DFT results

HSE06 on r²SCAN geometries gives an In atom (bonded to 5 O; to 6 O without the defect; 2.26 Å from the defect) at an O vacancy (charge +2; the missing O was bonded to 2 In, 1 Ga and 1 Zn; nearest metals In at 2.3 Å, Zn at 2.3 Å, In at 2.9 Å, Ga at 2.9 Å and Ga at 3.4 Å) in amorphous oxide with a metal composition of In:Ga:Zn = 2:3:1 (remark: such values missed their lab check, which had only other elements; a learned potential made the glass) a ¹¹⁵In C_Q of -208 MHz.

harmonic transition-state theory on optB88-vdW//rev-vdW-DF2 predicts that the reaction Ir(C2H4)2(acac)* → Ir(C2H4)(acac)* + C2H4* on Ir(111) precovered with 7.4 Si per nm² (1.61 nm² cell, acac: acetylacetonate) (remark: the same calculation in rev-vdW-DF2 missed its lab check on clean surfaces' barriers; the surface itself rearranges; may be too fast, as any rise to the separated fragments isn't counted) has a log10(k1/s⁻¹), forward step, T = 200 °C of 2.0, a log10(k1/s⁻¹), forward step, T = 300 °C of 4.0, a log10(k1/s⁻¹), forward step, T = 400 °C of 5.4 and a log10 of the reactive sticking probability at 300 °C of 0.0.